Calculations on gaseous Ir(Me-amd) (name: (N,N'-dimethylacetamidinato)iridium) with ωB97M-V//ωB97X-D3(BJ) yield a cation energy change on optimisation from the neutral molecule's geometry of -0.13 eV and a ΔE_relax of the anion (neutral geometry → rearranged minimum) of -0.43 eV. Calculations on the etch step *MoF2 + *F → MoF3(g) (the Mo is an adatom, and takes F from the terrace) on (110) surface of molybdenum carrying 0.9 F per nm² on the terrace (simulation cell with a 1.12 nm² cross-section parallel to the surface) with rev-vdW-DF2//r²SCAN+rVV10 (remark: not checked against measurements; the open-shell product is less sure) yield an effective barrier including desorption, defined as the largest rise from any state to a later state of 4.72 eV. With PBE0-D3(BJ)//ωB97X-D3(BJ), we obtain for the NO + O⁺ + 2e⁻ channel in the electron ionization of gas-phase NO2 (remark: not checked against measurements) a thermochemical threshold at 0 K of 17.20 eV. Calculations on the vapor-phase ligand metathesis of ScBr3 with SiH2Cl2 giving ScBr2Cl and SiH2BrCl with ωB97X-D3(BJ) yield a ΔSr(T = 298 K, P = 1 bar) of 17.3 J/(mol K) and a ΔZPE_rxn of -0.4 kJ mol⁻¹. With LAK on r²SCAN geometries, we obtain for a Zn atom (bonded to 4 O at 1.93 to 2.00 Å) (the lower in coupling of 2 such) in amorphous phase of In-Ga-Zn-O with 4:2:3 cation stoichiometry (pristine, quenched model 3) (remark: such values missed their lab check; a learned potential made the glass) a ⁶⁷Zn NQCC (C_Q) of -11.3 MHz. Calculations on O on Sb's site in free-standing monolayer antimonene (buckled honeycomb) with rev-vdW-DF2 yield an equilibrium charge state at midgap of 0.00 e. With GGA-PBEsol, we obtain for the band of the Si-O stretch of OH bonded to Si (mixed with the motion of the slab's own bonds; bend of OH bonded to Si; the higher in wavenumber of 2 such; 2 modes per cell) at the reacting site before the step O-H* + O-SiMe2(NMe2)* → (O)2SiMe2* + HNMe2 (earlier: SiMe2(NMe2)2 binds at O-H and loses NMe2 as HNMe2) on a-SiO2 surface at a coverage of 4.1 OH/nm² (cell covering 1.5 square nanometres) (remark: not checked against measurements; one small patch, and a learned potential made the glass) an infrared band strength per cell for out-of-plane polarisation of 120 km/mol. With GGA-PBEsol, we obtain for wurtzite-structure GaN with 16.7% of its cation sites occupied by La ((0001) monodomain film, in-plane biaxial strain 0%, a single quasi-random Ga40La8N48 configuration) (remark: not checked against measurements) a stiffness coefficient C11 of 248 GPa, a stiffness coefficient C12 of 121 GPa, a stiffness coefficient C13 of 100 GPa, a stiffness coefficient C33 of 269 GPa and a stiffness coefficient C44 of 62 GPa. Calculations on a V_Zr center in ordered Hf0.5Zr0.5O2 [Pc] (ordered alloy, ground-state structure in each charge state) with r2SCAN meta-GGA (remark: not checked against measurements) yield a lowest of the three principal elastic dipole components, charge -2, Fermi level pinned to the VBM (positive = lattice dilation) of -4.0 eV, a middle eigenvalue of the elastic dipole tensor, charge state -2, EF at the valence band maximum (positive for lattice expansion) of 7.6 eV and a P_max(q = -2, EF = E_VBM), largest eigenvalue of the elastic dipole tensor (positive = expansion) of 18.2 eV. With HSE06 ΔSCF on r²SCAN geometries, we obtain for Ga on In's site next to interstitial F in bixbyite In2O3 [Ia-3] (charge -1, on the In site with 6 O at 2.18 Å, atom: Ga with 6 O at 1.92 to 2.08 Å, part of the defect) (remark: such values missed their lab check, which had only other elements) a Ga 2p core-level binding energy shift relative to substitutional Ga on the In site in charge state 0 of -0.46 eV. With r2SCAN meta-GGA, we obtain for a Li_i center in cubic Sc2O3 [Ia-3] (most stable configuration on the diffusion path) (remark: a rival form or path lies close; not checked against measurements) a relaxation volume in charge state +1 with the Fermi level at the valence band maximum of 4.7 Å^3 and a relaxation volume at charge +1, Fermi level at the bottom of the conduction band of 6.0 Å^3. With harmonic transition-state theory on r²SCAN+rVV10//rev-vdW-DF2, we obtain for the reaction Ru(chd)(CO)3* → Ru(CO)3* + chd* on Ru(0001) precovered with 5.0 O per nm² (1.59 nm² cell, chd: 1,3-cyclohexadiene) (remark: the same calculation in rev-vdW-DF2 missed its lab check on clean surfaces' barriers; the path may rise further; any barrier to entering the layer is left out; only an estimate, as no saddle converged; may be too fast, as any rise to the separated fragments isn't counted) a log10(reaction probability per collision from the gas) at 300 °C, site blocking by the layer ignored of -2.4. With LAK + Boltzmann transport with a constant mean free path, we obtain for Y2CuGe6 [Amm2] (structure optimized with r2SCAN, axes chosen so that c > a > b) (remark: the same calculation in r2SCAN missed its lab check) an effective carrier density derived from the magnitude of the averaged Hall coefficient at 295 K of 0.811 ×10²² cm⁻³ and a Hall-effect mobility at 295 K per nm of carrier mean free path of 2.99 cm2/V·s. With transition-state theory on rev-vdW-DF2//r²SCAN+rVV10, we obtain for the reaction MoOF4 → MoOF3* + F* on bare cobalt(0001) (0.84 nm² slab cell, gas phase at 10 Pa) (remark: this method missed its lab check on sticking probabilities; no saddle was found; the adsorbed molecule has a nearly broken bond) a log10 of the gross forward rate per site in s⁻¹ at 250 °C, not corrected for the reverse reaction of 4.2. With scalar-relativistic r²SCAN, we obtain for a single gas-phase pair of neutral Ni and Ge atoms (lowest electronic state obtained, classical binary collision, repulsive part of the potential only, nickel on germanium at rest, incident energy in the lab frame) (remark: not checked against measurements) a Sn(E = 181 eV) of 316 eV Å², a Sn(E = 542 eV) of 608 eV Å², a Sn(E = 1808 eV) of 1090 eV Å² and a Sn(E = 5424 eV) of 1650 eV Å². Calculations on the aqueous cleavage of the Si-N bond of Si(NH2)2-NH in the ring Si(NH2)2NH(SiH2NH) (a cluster model of silicon nitride) by H3PO4 (3 further explicit waters, etchant at 1 mol/L, associative path) with r²SCAN-D4/SMD//B3LYP-D4 (remark: this method missed its lab check; the change with temperature is unreliable; ωB97M-V's Si-N barriers are far below those from measured etch rates) yield a log10(k_Eyring/s⁻¹) per bond at 80 °C with 1 mol/L etchant of 10.5 and a log10(k_Eyring/s⁻¹) per bond at 160 °C with 1 mol/L etchant of 9.1. With PBE0-D3(BJ)//ωB97X-D3(BJ), we obtain for gaseous CI2 (name: diiodomethylene) a vertical ionization energy of 8.61 eV and an AIE of 8.01 eV. With LDA on r²SCAN+rVV10 geometries, we obtain for Si in place of Hf at the 180° domain wall on (100) in polar orthorhombic (Pca21) HfO2 (with the tetragonal pattern kept and the polar layers in register, charge 0, defect at (0, 0, 0) of the non-polar parent's cell, one defect per 51 Å² of wall) (remark: not checked against measurements) a magnitude of the defect energy difference between the two domains of 0.005 eV. Calculations on (0001)-oriented wurtzite ZnO between shorted (111)-oriented gold electrodes (film thickness 8 cation planes, face-centered cubic gold strained in-plane to match the film, atomically sharp interfaces, single-domain state) with RPBE on r²SCAN+rVV10 geometries (remark: the same calculation in r2SCAN+rVV10 missed its lab check; an electrode reconstructed; carriers spilled into the film in r2SCAN+rVV10, so barriers and fields reflect a pinned band edge, not the interface; includes any change in the interface's bonding) yield a change in the interfacial barrier EC − EF on ferroelectric switching (P away from minus toward the electrode) of 0.49 eV. Calculations on zinc blende GaN with Ca on 12.5% of the cation sites and compensating vacancies on 4.17% of the N sites (stress-free, one quasi-random Ga42Ca6N46 cell) with DFT-LDA (remark: not checked against measurements) yield an energy relative to the wurtzite phase of 38.1 meV per formula unit. Calculations on one Ne atom in H-free amorphous silicon oxycarbide with 9 at.% C (Si42C10O64 model) (passing through a ring of 6 Si, 1 C and 5 O at one periodic cell's bottleneck, centred 1.73 Å from the nearest atom of the undisturbed structure, closest contact 2.27 Å between Ne of the gas and O of the glass) with rev-vdW-DF2 on r²SCAN+rVV10 geometries (remark: not checked against measurements; the glass is a bond-switching model) yield an Ea for permeation (highest transition state on the easiest route through the glass vs. the free gas) of 1.31 eV and an activation energy for diffusion, from the most stable site to the top of the easiest path through the glass of 1.42 eV. Calculations on polar orthorhombic ZrO2 whose cation sites are 3.12% La and 3.12% Gd, with 1.56% of the O sites vacant to compensate (zero stress, single Zr30LaGdO63 SQS, homogeneous polarization switching via Pbcm, O ions crossing the cation planes) with HSE06 on r²SCAN+rVV10 geometries (remark: 4f levels left out) yield a calculated band gap (at the transition state) of 4.82 eV. With r²SCAN+rVV10, we obtain for AlN (wurtzite), Zr content 12.5% of cation sites, compensating cation vacancies 4.17% of cation sites (cell and ions relaxed to zero stress, single Al40Zr6N48 SQS cell) a volume/cation of 21.79 Å^3, a lattice parameter ratio c/a of 1.560 and a mean u parameter of 0.3941. Calculations on the reaction N-H* + Mo(NtBu)2(NMe2)2 → N-Mo(NtBu)2(NMe2)* + HNMe2 (Mo(NtBu)2(NMe2)2 = bis(tert-butylimido)bis(dimethylamido)molybdenum) at a full inhibitor layer of acetylacetone (enol) (bound by Hacac + NH2* → C5H7O2* + NH3; 3.4 per nm²), less one molecule per cell, on amorphous Si3N4 with surface densities of 4.3 NH2 and 4.3 NH per nm² (1.16 nm² slab cell, gas phase at 10 Pa) with transition-state theory on rev-vdW-DF2//r²SCAN+rVV10 (remark: not checked against measurements; from a constrained structure, not a true saddle; its edge-sharing tetrahedra may be unusually reactive; one patch of a glass that a learned potential made; the slab has a lower form; with estimated vibrations) yield a log10 of the reverse rate constant in s⁻¹ at 250 °C of 10.0 and a log10 of the probability of reaction per gas-surface collision at 250 °C of -35.0.